{"formula": "perovskite BaZrO3 with 1 Zn for Zr and 2 La for Ba in 8 formula units", "case": "lowest arrangement found, stress-free, space group P1", "xc": "PBEsol", "remark": "not checked against measurements", "softest optical mode frequency at Γ (40 atoms per cell, LO-TO splitting not included) [cm-1]": 53, "max. optical phonon freq. at Γ (40-atom cell, no NAC) [cm-1]": 770}
{"formula": "a (001) superlattice of perovskite SrTiO3 and SrHfO3", "case": "3 and 1 cation planes in turn, stress-free, space group Pc", "xc": "PBEsol", "remark": "not checked against measurements; its symmetry isn't settled", "softest optical mode frequency at Γ (80 atoms per cell, LO-TO splitting not included) [cm-1]": 26, "max. optical phonon freq. at Γ (80-atom cell, no NAC) [cm-1]": 846}